r2SCAN+rVV10 run on otherwise clean Si(001)-2×1, reaction H* + H* → H2(g) (recombinative desorption) at neighbouring atoms of two dimers in one row (Ge-H and Ge-H), 2.36 nm² cell (remark: a state with two lone dangling bonds may have a lower, spin-polarized form) finished: ΔZPE of reaction (to separated products) = -0.14 eV
r2SCAN+rVV10 run on otherwise clean silicon (001)-(2×1) surface, reaction Ge2H5* → GeH2* + GeH3* (decomposition of an adsorbed fragment; the group's GeH3 moves to a surface Si atom that is two bonds from its site, and its Ge atom bonds to a surface Si atom that is three or more bonds from its site) at the two atoms of one dimer (Si-Ge2H5 and Si-H), 2.36 nm² slab cell (remark: other bonds change too; the surface rearranged as it relaxed) finished: ZPE(final state) − ZPE(initial state) = 0.01 eV
r2SCAN+rVV10 run on GaN(0001), with OH on three in four of the top Ga atoms and H2O on the rest, reaction O-H* + Hf(NMe2)4 → O-Hf(NMe2)3* + HNMe2 (first ligand exchange), 1.05 nm² slab cell (remark: other bonds change too; the polar slab has an unscreened field) finished: ZPE contribution to the overall reaction energy, with reactants and products both at infinite separation = 0.05 eV
r2SCAN+rVV10 run on Si₃N₄ with an amorphous structure, reaction Si-N + NH3 → Si-NH2 + H-N of one molecule with one Si-N bond, one typical bond, r = 1.84 Å, θ(Si–N–Si) = 102°/118° to it, nearest neighbors of attacked Si: 4 N, of leaving N: 3 Si (remark: a learned potential made the glass; other bonds change too) finished: ΔE_ZPE for the reaction (starting from the free gas and the empty glass) = 0.23 eV
r2SCAN+rVV10 run on a-SiO₂ surface, OH coverage 4.1 nm⁻², reaction O-H* + O-Ru(EtCp)* → (O)2Ru* + EtCpH (later ligand exchange; following O-H* + Ru(EtCp)(dmpd) → O-Ru(EtCp)* + Hdmpd; the grafted Ru is bonded to one O and one OH of the surface; dmpd = 2,4-dimethylpentadienyl), 1.45 nm² slab cell (remark: may be largely strain; one patch of a glass that a learned potential made) finished: ΔZPE of reaction (to separated products) = -0.07 eV
r2SCAN+rVV10 run on adsorbate-free Pt(111), reaction MoO2Cl2 → MoO2Cl* + Cl* (dissociative adsorption), 1.07 nm² slab cell (remark: its electronic state is in doubt) finished: zero-point energy correction to the reaction energy from the separated reactants to the product = 0.00 eV
r2SCAN+rVV10 run on HfSiO₄ with an amorphous structure, reaction Hf-O + NH3 → Hf-NH2 + H-O of one molecule with one Hf-O bond, for one 2.07 Å Hf–O linkage taken as typical, its attacked Hf having 6 bonds to O and its outgoing O having 1 to Si and 2 to Hf, at 100° and 141° to the linkage (remark: a learned potential made the glass; other bonds change too; the attacked bond doesn't fully break) finished: ΔE_ZPE for the reaction (starting from the free gas and the empty glass) = 0.14 eV
r2SCAN+rVV10 run on hydroxylated (0001) surface of α-Al₂O₃ with a bridging OH density of 15.3 nm⁻², reaction O-H* + Ta(NMe2)5 → O-Ta(NMe2)4* + HNMe2 (first ligand exchange), 1.37 nm² slab cell (remark: other bonds change too) finished: ZPE contribution to the overall reaction energy, with reactants and products both at infinite separation = -0.01 eV